When C24H12Br2O6 [P-1] is calculated with r2SCAN+rVV10 shifted to the HSE06 gap, the refractive index at 589 nm (at 16° from c) is 1.65, the refractive index at 589 nm (at 22° from a) is 1.86 and the refractive index at 589 nm (nearly perpendicular to the ac plane) is 2.03.